Calculated properties

At the r²SCAN with half a core hole level, an O atom (of a hydroxyl; neighbours Ga at 2.06 Å (which has 6 O), Zn at 2.07 Å (4 O), Ga at 2.25 Å (5 O); H at 0.971 Å; 0.97 Å from the defect) at interstitial H (charge +1; as a hydroxyl; nearest metals Ga at 2.3 Å, Zn at 2.3 Å, Ga at 2.6 Å, Ga at 2.7 Å and Ga at 2.8 Å) in non-crystalline Ga-Zn oxide of metal composition Ga:Zn = 5:1 (broadened by 1 eV, energy scale aligned to the experimental peak of ZnO) (remark: such values missed their lab check; a learned potential made the glass; includes a lasting rearrangement of the glass) shows an onset of the O K-edge absorption (where the cross-section reaches 0.25 Mb) of 534.11 eV, a centroid of the O K-edge absorption (over 528 to 548 eV) of 540.16 eV, a peak energy of the O K-edge absorption (1st of 3 peaks) of 536.0 eV, a peak energy of the O K-edge absorption (2nd of 3 peaks) of 540.6 eV and a peak energy of the O K-edge absorption (3rd of 3 peaks) of 542.7 eV.

According to r²SCAN on r²SCAN+rVV10 geometries, a Cl atom (bonded to Si of the surface) of reacted ClF3 (split into Cl (on Si), 2 × F (on Si) and Cl2FSi (with Cl2Si from the slab, with no bond to the surface)) on Cl-capped Si(111) with Cl bonded 1:1 to the top-layer Si atoms (at a coverage of 0.87/nm²) (remark: other products may be lower) has a Bader charge of Cl (ground state) of -0.72 e, a Bader charge of Cl (with the core hole, counting its charge) of -0.07 e and an adsorbate's gain of Bader electrons with the core hole (which overstates the charge transfer) of 0.37.

At the HSE06 level, F on C's site next to vanadium (V, which isn't a vacancy) on Si's site in 4H-SiC in P63mc (4H polytype, charge +1, spin 3/2, on the hexagonal site of C and the quasi-cubic site of Si, about C1 symmetry, nucleus: Si with 4 C at 1.85 to 1.89 Å, 3.16 Å from the atom with the most spin) (remark: this charge is never the stable one; a state with opposed spins is lower; the ground state is unsure; the isotropic part lacks core polarization) shows a principal ²⁹Si hyperfine value (smallest in size) of -9.69 MHz, a principal ²⁹Si hyperfine value (middle in size) of -9.95 MHz and a principal ²⁹Si hyperfine value (largest in size) of -12.0 MHz.

At the PBE0-D3(BJ)//ωB97X-D3(BJ) level, the bimolecular gas-phase abstraction step O + In(CH₃)₃ → In(CH₂)(CH₃)₂ + OH shows a reaction enthalpy at 298 K of -15.6 kJ/mol.

According to HSE06 (partly with r²SCAN force constants) + T-matrix and Boltzmann transport, Mo incorporated on the Ga sublattice (Mo_Ga) in beta-Ga₂O₃ in C2/m, no. 12 (tetrahedral Ga site, charge state +1, 2 unpaired electrons, free-carrier scattering excluded, 1×10²⁰ cm⁻³ defects) (remark: the same calculation in r2SCAN missed its lab check on dopants that give free carriers; leaves out scattering by the defect's spin or reorientation) has a mean phonon-defect scattering rate from the mass change alone (1.5 THz) of 0.065 ns⁻¹, a mean phonon-defect scattering rate from the mass change alone (2 THz) of 0.28 ns⁻¹, a mean phonon-defect scattering rate from the mass change alone (3 THz) of 2.1 ns⁻¹, a mean phonon-defect scattering rate from the mass change alone (4 THz) of 9.8 ns⁻¹ and a mean phonon-defect scattering rate from the mass change alone (6 THz) of 9.4 ns⁻¹.

At the rev-vdW-DF2 level, the band of the torsion of OH bonded to Si (mixed with the symmetric N-C stretch of CH3 bonded to N; rock of CH3 bonded to N; one mode per cell) at the reacting site after the step O-H* + SiMe2(NMe2)2 → O-SiMe(NMe2)2* + CH4 on hydroxylated α-cristobalite SiO₂(101) (single silanols, 4.9 OH/nm²) (simulation cell of 1.6 nm²) (remark: such values missed their lab check in r2SCAN+rVV10; the product may have lower forms) shows a harmonic wavenumber of 986 cm-1.

According to r²SCAN-D4//ωB97X-D3(BJ), the gas-phase dissociative electron attachment e⁻ + BMe2(CH2Ph) → BMe(CH2Ph)⁻ + CH3 (remark: not checked against measurements) has a thermochemical threshold energy at 0 K of 3.98 eV.

At the LDA + Kubo-Greenwood on PBEsol geometries level, randomly distributed substitutional Sn on Si sites in CoSi₂ in Fm3̄m, no. 225 (mean over directions with stationary atoms, defect-to-lattice-site ratio 2.9:100, or 4% of the silicon positions) (remark: the extrapolation to zero broadening is over 20% unsure) shows a residual resistivity of 4.1 μΩ cm and a residual resistivity per defect concentration of 1.4 μΩ cm per % of sites.

According to r²SCAN with a full core hole, an O atom (neighbours Zn at 1.96 Å (which has 4 O), Zn at 2.00 Å (4 O), In at 2.14 Å (5 O), In at 2.35 Å (6 O)) in amorphous 5:1:6 indium-gallium-zinc oxide (quenched structure 5, no defects, broadening of 1 eV, energy axis shifted so the ZnO peak matches experiment) (remark: such values missed their lab check; a learned potential made the glass) has an onset of the O K-edge absorption (where the cross-section reaches 0.25 Mb) of 531.82 eV, a centroid of the O K-edge absorption (over 528 to 548 eV) of 538.14 eV, a peak energy of the O K-edge absorption (1st of 2 peaks) of 534.7 eV and a peak energy of the O K-edge absorption (2nd of 2 peaks) of 537.5 eV.

According to LAK ΔSCF on r²SCAN geometries, a Ga atom (with a share of the trapped electrons; neighbours O at 1.83, 1.86 and 1.86 Å; nearest metal In at 2.76 Å; 1.73 Å from the defect) at an O vacancy (charge 0; the missing O was bonded to 2 In and 1 Ga; nearest metals In at 1.6 Å, Ga at 1.7 Å, In at 2.2 Å, In at 3.1 Å and Zn at 3.5 Å) in amorphous 3:1:1 indium-gallium-zinc oxide (remark: not checked against measurements; a learned potential made the glass) has a core-level Ga 2p binding-energy shift (relative to its element's mean in the defect-free film) of -0.41 eV.

At the B3LYP-D4/C-PCM with 12 explicit outer waters level, [CrO₃(C₂H₄O₂)] in water (tetrahedral, singlet, ligand bound by 1 carboxyl O, protonated at carboxyl O; ligand, in any protonation state: acetate) (remark: a species may have a lower form) shows a mean bond length from Cr to the ligand's carboxyl O of 1.891 Å, a mean bond length from Cr to oxo of 1.592 Å, a number of hydrogen bonds donated to the outer waters of 0.00 and a number of hydrogen bonds accepted from the outer waters of 5.

At the r²SCAN+rVV10//rev-vdW-DF2 level, the reaction Ti(N(CH3)2)3(Cp)* → Ti(cyclo[CCHCHCHCH])(N(CH3)2)3* + H* on Si-terminated C54-TiSi2(111) precovered with 8.8 Cl per nm² (A = 1.82 nm²) (remark: the same calculation in rev-vdW-DF2 missed its lab check on clean surfaces' barriers; the surface itself rearranges; counts from the reactant's rearranged layer; the top may be too high, as its layer is in a higher form than the reactant's; may include a further rebuilding of the surface) shows an energy of the transition state relative to the gas-phase reactant of 2.14 eV.

According to rev-vdW-DF2, an ordered monolayer of the carboxylic acid C13H23F3O2 (R-COOH → RCOO* + ½ H2, R = 12,12,12-trifluorododecyl) on pristine Cu(100) (molecules packed at 3.16 per nm², 1 to a cell) (remark: this kind of calculation missed its lab check; such changes were mostly too negative) has a change in work function on coating of -0.18 eV.

According to r2SCAN, H hopping between interstitial positions in ZrSiO₄ in I4₁/amd, no. 141 (path: the lowest for long-range travel, charge -1) (remark: not checked against measurements) has a migration barrier at a hydrostatic volume change of -1.5% of 0.359 eV, a migration barrier at a hydrostatic volume change of +1.5% of 0.389 eV, a migration barrier at -2% biaxial strain in the (001) plane of 0.379 eV, a migration barrier at +2% biaxial strain in the (001) plane of 0.338 eV, a migration barrier at -1% strain under uniaxial stress along [100] in the most favourable orientation of 0.403 eV and a migration barrier at +1% strain under uniaxial stress along [100] in the most favourable orientation of 0.391 eV.

According to r²SCAN ΔSCF on r²SCAN+rVV10 geometries, a surface Mo atom (bonded to 10 Mo, and to Cl of the adsorbate; level with the adsorbate-free surface's top heavy atom; one of 3 alike) beside intact adsorbed WOCl4 on bare Mo(110) (coverage 0.89 per nm²) (remark: its lab check passed, but had no case like this; partly dissociated, with a bond stretched by over 18%; at best metastable, as a reacted form is lower) has a core-level Mo 3d5/2 binding energy (from the Fermi level, calibrated to one measured line) of 227.80 eV, a core-level Mo 3d5/2 binding-energy shift (relative to the substrate's own line) of -0.10 eV, an initial-state part of the Mo 3d5/2 shift (relative to the substrate's own line) of 0.02 eV and a final-state (screening) part of the Mo 3d5/2 shift (relative to the substrate's own line) of -0.12 eV.

At the r2SCAN level, a Zn atom (bonded to 5 O; 2.77 Å from the defect) at interstitial H (charge +1; as a hydroxyl; nearest metals In at 2.5 Å, Zn at 2.5 Å, Zn at 2.6 Å, Zn at 2.8 Å and Zn at 2.8 Å) in non-crystalline In-Zn oxide of metal composition In:Zn = 1:5 (remark: such values missed their lab check; a learned potential made the glass; includes a lasting rearrangement of the glass) shows a quadrupole coupling C_Q of ⁶⁷Zn of 8.3 MHz and a field-gradient asymmetry η of 0.68.